Within DFT (r2SCAN), LiSrRhF6 (space group P312) is found to have a static dielectric constant of 6.2.

TiO2 (titanium oxide) (space group Pna21) (uniaxially strained by +2% along [010], zero transverse strain) was studied in DFT (r2SCAN), where its static dielectric constant equals 7.2. When unstrained TiO2 (phase not stated) is measured, the static permittivity is 90 (ceramic, at 1 MHz).

Within DFT (PBEsol), LiAgAl2Se4 (space group I-42m) (+5.4% shear strain between [110] and [001]) is found to have a static dielectric constant of 8.5.

NaAgF2 (sodium silver fluoride) (space group P63/mmc) was studied in DFT (PBEsol), where its static dielectric constant equals 8.3.

Within r²SCAN+D4, AgAlS2 (silver aluminum sulfide) (space group R-3m) is found to have a static dielectric constant of 9.4.

Within DFT (PBEsol), Li2Lu2STe3 (space group C2) is found to have a static dielectric constant of 7.5.

SrCu2O4 (strontium copper oxide) (space group Pmna) was studied in DFT (PBEsol) (remark: doubtful), where its static dielectric constant equals 10.4.

MgCdO2 (space group R3m) (at 8 GPa) was studied in SOGGA (remark: doubtful), where its static dielectric constant equals 8.2.

RbInS2 (rubidium indium sulfide) (space group I4/mcm) was studied in DFT (PBEsol), where its static dielectric constant equals 8.5.

YScO4 (space group Cm) was studied in DFT (PBEsol), where its static dielectric constant equals 13.3.

CdPb2SSe2 (space group Cmc21) was studied in DFT (r2SCAN), where its static dielectric constant equals 35.4.

InGa4N5 (indium gallium nitride) (space group Imm2) was studied in DFT (PBEsol) (remark: doubtful), where its static dielectric constant equals 11.6.

NaLi2Tl2Br5 (sodium lithium thallium bromide) (space group Cm) was studied in DFT (PBEsol), where its static dielectric constant equals 14.4.

Cs2SeI4 (space group I4/mmm) (+3% biaxial strain in the (001) plane) was studied in DFT (PBEsol), where its static dielectric constant equals 7.0.

NaAuC2 (space group P-6m2) was studied in DFT (r2SCAN), where its static dielectric constant equals 6.2.

Li2MgI4 (space group Cmmm) (on the lattice of Li2CdI4) was studied in DFT (r2SCAN), where its static dielectric constant equals 13.8.

RbLi2BiBr3Cl3 (space group P1) (+1% equibiaxial strain in (100)) was studied in DFT (r2SCAN), where its static dielectric constant equals 9.9.

BeZnS2 (beryllium zinc sulfide) (space group P-4m2) was studied in DFT (PBEsol), where its static dielectric constant equals 8.3.

KRb4CuO2Se (space group P4/mmm) was studied in DFT (PBEsol) (remark: doubtful), where its static dielectric constant equals 11.6.

Within DFT (r2SCAN), CdN6 (cadmium nitride) (space group C2) (+1.2% [100] uniaxial strain) is found to have a static dielectric constant of 8.2.

Within DFT (r2SCAN), 21R-SiC (+3.6% [1-100] uniaxial strain) is found to have a static dielectric constant of 10.1. In the lab, unstrained SiC (hexagonal, P63mc) shows a static permittivity of 9.66.

Within DFT (PBEsol), Cs2Na2MgZnO4 (space group C2) is found to have a static dielectric constant of 12.6.

Mg2ZnCd2S2Te3 (space group Cm) was studied in DFT (r2SCAN), where its static dielectric constant equals 9.4.

NaGeCl3 (space group R3c) (+0.75% equibiaxial strain in (0001)) was studied in r²SCAN+D3(BJ)-ATM, where its static dielectric constant equals 5.2.

Ba2MgP2 (space group Cmc21) was studied in DFT (PBEsol) (remark: doubtful), where its static dielectric constant equals 17.4.

Within DFT (r2SCAN), Ba4PI4Br (space group C2/m) is found to have a static dielectric constant of 8.5.

Sr2ScSbO6 (space group R-3) was studied in DFT (r2SCAN), where its static dielectric constant equals 21.3. Experimentally, Sr2ScSbO6 (tetragonal) has a static permittivity of 12.5 (at 1 MHz).

Within r²SCAN+D3(BJ)-ATM, TaSbO5 (space group P4/n) is found to have a static dielectric constant of 19.3.

RbAlS2 (rubidium aluminum sulfide) (space group C2/c) was studied in r²SCAN+D4, where its static dielectric constant equals 7.0.

K4H2O2BrCl (space group Pm) was studied in DFT (PBEsol), where its static dielectric constant equals 6.8.

Within DFT (PBEsol), Cs2RbKCl3F (space group Pm) is found to have a static dielectric constant of 7.1.

Within r²SCAN+D3(BJ), SnZrCl6 (tin zirconium chloride) (space group R-3) is found to have a static dielectric constant of 48.6.